Task: estimate the HSE06 result for Hg2Be3Se3Te2 in Cm (-2% uniaxial strain along [010]).
Answer: d_max from Be to its first coordination shell 2.496 Å and mean ε_trans 0.498 %